Simulation summary

r2SCAN predicts that Be15AlC8 (F-43m) (spin-orbit: if heavy) has an electrical resistivity of a square nanowire 8 nm wide at 300 K (r2SCAN, with any SOC correction) of 26.6 micro-ohm cm. r2SCAN gives CrB-type NbB (Cmcm) (spin-orbit: if heavy) an electrical resistivity of a square nanowire 8 nm wide at 300 K (r2SCAN, with any SOC correction) of 24.0 micro-ohm cm.